First-principles data

Cd2Zn2S3Se [P3m1] was studied in GGA-PBE, where its electron effective mass equals 0.13 m_0. Within GGA-PBEsol, brizziite (sodium metaantimonate) ((0001)-plane biaxial strain: -0.5%) is found to have an electron effective mass of 0.39 m_0. cubic perovskite potassium zinc trifluoride [Pm-3m] was studied in GGA-PBE, where its electron effective mass equals 0.43 m_0. YScGa2O6 [P21/c] (-1% biaxial strain in the (001) plane) was studied in DFT-LDA, where its electron effective mass equals 0.39 m_0. SnGe3O8 [P2] (uniaxial strain ∥ [001]: +2%) was studied in r²SCAN, where its electron effective mass equals 0.21 m_0. Ga3NSe3 [P-62m] (P = 3 GPa) was studied in PBE+D3(BJ), where its electron effective mass equals 0.43 m_0. Within r²SCAN, hafnium(IV) silicate [P2] is found to have an electron effective mass of 0.61 m_0. CaCdC2O6 [R-3] ((10-10)-plane biaxial strain: +1.5%) was studied in GGA-PBEsol, where its electron effective mass equals 0.84 m_0. Ag2PbGeTe4 [Ama2] (-1.6% biaxial strain in the (001) plane) was studied in TPSS, where its electron effective mass equals 0.41 m_0. Within GGA-PBE, Hf2TiO6 [Immm] (remark: doubtful) is found to have an electron effective mass of 2.67 m_0. Within DFT-LDA, Na2TiMoO6 [R3] ((0001)-plane biaxial strain: +1.5%) is found to have an electron effective mass of 0.86 m_0. Within GGA-PBEsol, Ca2BiNbO6 [I4/m] is found to have an electron effective mass of 0.62 m_0. YScGa2N4 [R-3m] was studied in WC, where its electron effective mass equals 0.44 m_0. Within r2SCAN+rVV10, Li2La2Ti3O10 [I4/mmm] is found to have an electron effective mass of 0.63 m_0. Within GGA-PBE, BaPbSn2O6 [I-42m] ((001)-plane biaxial strain: -1.5%) is found to have an electron effective mass of 0.48 m_0. Sr2SnTiO6 [P4/mmm] was studied in r²SCAN (remark: doubtful), where its electron effective mass equals 0.70 m_0. Within GGA-PBEsol, CsCu2Br3 [Cmcm] (uniaxial strain ∥ [010]: -0.5%) is found to have an electron effective mass of 0.31 m_0. titanium(IV) oxide [P3121] ([11-20] axis strained by +1%, remaining dimensions unchanged) was studied in PBE+U, where its electron effective mass equals 1.43 m_0. As measured, unstrained TiO2 (anatase, I41/amd) has an electron mass of 1 m_e (approximate). SrCaTi2O6 [Cmmm] (constrained to the SrCaZr2O6 lattice) was studied in GGA-PBE, where its electron effective mass equals 0.68 m_0. Sb4Si3O12 [I-43d] was studied in GGA-PBE, where its electron effective mass equals 1.42 m_0. Ga5AlN2P4 [Cm] (uniaxial strain ∥ [010]: -1%) was studied in GGA-PBEsol (remark: doubtful: the gap is so narrow that the bands may be inverted), where its electron effective mass equals 0.12 m_0. Within GGA-PBE, LiCaLaHf3O9 [P3m1] is found to have an electron effective mass of 2.04 m_0. Within BLYP, Rb2TaNbO6 [Pm] is found to have an electron effective mass of 0.56 m_0. BaSrTi2O6 [I4mm] (+3% shear strain between [001] and [100]) was studied in GGA-PBE, where its electron effective mass equals 0.81 m_0. La2TiO5 [Pnma] was studied in GGA-PBEsol, where its electron effective mass equals 2.07 m_0. Within PBE+D3(BJ), BaK2S2 [P-3m1] is found to have an electron effective mass of 0.32 m_0. Within optB88-vdW, InAlO3 [R32] is found to have an electron effective mass of 0.24 m_0. InGaAlN3 [P3m1] was studied in GGA-PBE, where its electron effective mass equals 0.14 m_0. Within r2SCAN+rVV10, Pb2ZrSnO6 [I4mm] is found to have an electron effective mass of 0.33 m_0. LaSc2S4Br [P4/mmm] (+1.5% shear strain between [001] and [100]) was studied in GGA-PBE, where its electron effective mass equals 0.73 m_0. Within PBE+D3(BJ), PbSi3C4 [P-43m] is found to have an electron effective mass of 0.57 m_0. Within GGA-PBE, BiTaSe4 [I41/a] is found to have an electron effective mass of 0.65 m_0.